orthorhombic hafnium silicide HfSi<sub>2</sub> [Cmcm, No. 63], off-stoichiometric, +0.2 at.% Hf
functional: RPBE + dilute-defect thermodynamics
remark: the same calculation in r2SCAN missed its lab check on diffusion in compounds; a lower path may exist
Q<sub>eff</sub> for Hf vacancy-mediated diffusion, ∥ b, 300 °C (E<sub>f</sub> + E<sub>m</sub>): 7.58 eV
Q<sub>eff</sub> for Hf interstitial-mediated diffusion, ∥ b, 300 °C (E<sub>f</sub> + E<sub>m</sub>): 8.57 eV